Q: What does r2SCAN give for Zr₃Nb₂TaGe₄ (P2/m, no. 10)?
A: The average distance from Zr to its 4 nearest neighbors is 2.755 Å and the average distance from Nb to its 4 nearest neighbors is 2.708 Å.